[r2SCAN shifted to the HSE06 gap] Cu2CoSnSe4 [I-4]: refractive index at 589 nm (across c) = 3.66, refractive index at 589 nm (along c) = 3.48
[r2SCAN+rVV10 shifted to the HSE06 gap] BaSr2Sb2 [P-3m1]: refractive index at 589 nm (across c) = 3.43, refractive index at 589 nm (along c) = 3.35